pristine Cu(111) after an uptake of 1.5 F atoms nm⁻², recoil ejection of CuF from the surface, kick along the outward normal to the group CuF as a whole with ligands that it shared with its neighbours, which has 9 Cu-Cu and 2 F-Cu bonds to the surface and whose Cu lies 1.40 Å below the highest atom, 0.66 nm² cell at 0 K, one trajectory after a recoil of 5.423 eV | r²SCAN molecular dynamics (remark: may be off, as the trajectory didn't conserve energy well) | upward displacement of the CuF after 144.79 fs 3.51 angstrom